Simulation summary

Formula	Symmetry	System	Theory	Remark	Result
Al3P2As	Imm2	+0.5% biaxial strain in the (100) plane	r2SCAN	-	average volume per atom 21.4 Å3/atom
BaIr2Ru	R3m	-	HSE06	-	ΔH_f 0.14 eV per atom
Ag3Co	I4/mmm	-	r2SCAN+rVV10	not the ground state	computed energy band gap 0.00 eV
NaBC	P-6m2, hexagonal	-	PET-OMat-S (machine-learned potential)	-	ΔH_f -0.06 eV per atom
SrPtCu4	P-6m2, hexagonal	-	PET-OMAD-S (machine-learned potential)	without LO-TO splitting	top zone-centre optical mode 234 cm⁻¹
CsSnGaCl6	P312, trigonal	-	MACE-MPA-0+D3(BJ) (machine-learned potential)	-	modulus of rigidity (Hill average) 2.41 GPa; E_Hill 6.88 GPa; single-crystal elastic constant C11 25.42 GPa; single-crystal elastic constant C12 23.15 GPa; single-crystal elastic constant C13 12.35 GPa; single-crystal elastic constant C33 15.53 GPa
Ca4NPTe	Cmcm, orthorhombic	-	LDA	-	ΔH_f -1.37 eV per atom
Mg4Pt2InAl	P-6m2	-	HSE06	-	average volume per atom 18.7 Å3/atom